Simulation summary

| compound | space group | case | theory | remark | result |
|---|---|---|---|---|---|
| greenockite (cadmium sulfide) | - | interstitial Al (Al(i)) | r²SCAN+rVV10 | the guest may have taken a host atom's site | d_min(Al–S), q = +3 2.23 Å; d_min(Al–S), q = +2 2.26 Å; d_min(Al–S), q = +1 2.30 Å |
| 2H-WS2 | P63/mmc | interstitial Al | HSE06 hybrid DFT | - | d_min(Al–S), q = +3 2.39 Å; d_min(Al–S), q = +1 2.45 Å |